First-principles data

## CCTBA adsorbed on bare Al(111), coverage 0.91 per nm², intact
r2SCAN+rVV10 results
remark: at best metastable, as a reacted form is lower in r2SCAN+rVV10
minimum non-bonding separation of adsorbate H from surface Al: 2.77 Å
largest Δd(Co-Co) on adsorption: 0.013 Å